DFT results

| compound | space group | system | experimental value | method | work function Φ [eV] |
|---|---|---|---|---|---|
| Heusler Pd₂HfSn (111) surface | - | Sn termination above Pd | - | r²SCAN | 4.51 |
| trigonal Ta₁₀Ga₆C (101̄1) surface | P3̄1m, #162 | half a plane of Ta₂C termination above TaGa | - | r²SCAN | 3.98 |
| TbAl2 | Fd-3m | (110) surface, ending in Al over TbAl | - | r²SCAN | 4.36 |
| cubic Co₂CrGa (111) surface | Fm3̄m, #225 | half a plane of Ga termination above Co | - | r²SCAN | 4.67 |
| hexagonal ScZrAu₂Ga₂ (101̄0) surface | P6̄m2, #187 | half a plane of Au termination above ScZr | - | r²SCAN | 4.52 |
| hexagonal HoAgPb (101̄2) surface | P6₃mc, #186 | Pb termination above Ho₂Ag | - | r²SCAN | 4.01 |
| tetragonal La₄SnBi₂ (110) surface | I4̄2d, #122 | half a plane of Sn termination above La | - | r²SCAN+rVV10 | 3.37 |
| cubic ZrW₂ (111) surface | Fd3̄m, #227 | Zr termination above 3 W | - | r²SCAN | 2.77 |
| Cu3Au-type Mn₃Ge (100) surface | - | 2 Mn termination above Ge | - | r²SCAN | 4.21 |
| CeCo3B2 | P6/mmm | (0001) surface, ending in 3 Co over CeB2 | - | r²SCAN | 4.61 |
| monoclinic SrLaO (100) surface | C2/m, #12 | Sr termination above Sr and 2 La | - | r²SCAN+rVV10 | 2.86 |
| YPdAl2 | Cmcm | (001) surface, ending in Al over YPd | - | r²SCAN | 4.13 |
| cubic Ti₃NbN₄ (210) surface | Pm3̄m, #221 | TiNbN₂ termination above Ti₂N₂ | - | r²SCAN | 2.95 |
| Y3Rh2AgIn3 | P-62m | (11-21) surface, ending in 2 Rh over 2 Y | - | r²SCAN | 3.72 |
| hcp ruthenium (101̄0) surface | - | Ru termination above Ru | work function 4.6 eV (single crystal, (10-10) face, recommended from several methods) | r²SCAN | 4.77 |
| orthorhombic SrNiIn₄ (010) surface | Cmcm, #63 | In termination above Sr | - | r²SCAN | 3.62 |
| tetragonal La₂Ni₂In (100) surface | P4/mbm, #127 | La termination above Ni | - | r²SCAN | 2.53 |
| monoclinic Ba₅SrAu₅ (001) surface | C2/m, #12 | BaAu termination above Au | - | r²SCAN | 2.35 |
| tetragonal Fe₃Co₄Ga (101) surface | P4/mmm, #123 | 2 Co termination above 2 Fe | - | r²SCAN | 3.99 |
| cubic Y₃AlC (100) surface | Pm3̄m, #221 | YAl termination above Y₂C | - | r²SCAN | 2.97 |
| hexagonal Y₁₀NiAl₃ (101̄1) surface | P6₃/mmc, #194 | 2 Y termination above 2 Y and 3 Y | - | r²SCAN | 2.91 |
| CoPd8 | I4/mmm | (100) surface, ending in half a plane of CoPd2 over 3 Pd | - | r²SCAN | 4.77 |
| ZrNiAl | P-62m | (10-10) surface, ending in Zr over Ni | - | r²SCAN | 3.70 |
| rhombohedral In₂Ti₅N₃ (0001) surface | R3̄m, #166 | In termination above Ti and N | - | r²SCAN | 3.89 |
| orthorhombic Ca₂Pd₂Ge (100) surface | Fdd2, #43 | CaPd termination above CaPd | - | r²SCAN | 3.12 |
| MgCu2-type BaPd₂ (100) surface | - | 2 Pd termination above Ba | - | r²SCAN | 3.28 |
| monoclinic Y₄IrTe₂Se (101̄) surface | P2/m, #10 | Y₂IrTe termination above Y | - | r²SCAN+rVV10 | 3.61 |
| cubic ScRh₂Al (111) surface | Fm3̄m, #225 | Sc termination above Rh | - | r²SCAN | 2.71 |
| tetragonal Pd₅SbAs (001) surface | P4/mmm, #123 | half a plane of As termination above 2 Pd | - | r²SCAN | 5.08 |
| filled skutterudite LaRu₄Sb₁₂ (110) surface | - | Sb termination above 2 Sb | - | r²SCAN | 4.54 |
| cubic PtAsP (210) surface | P2₁3, #198 | As termination above half a plane of Pt and P | - | r²SCAN | 4.93 |
| Mg2InN | P63/mmc | (0001) surface, ending in Mg over N | - | r²SCAN | 3.55 |